{"compound": "CsNa₂P", "space_group": "R3m, No. 160", "method": "HSE12s", "calculated lowest direct band-gap energy E_dir [eV]": 0.634}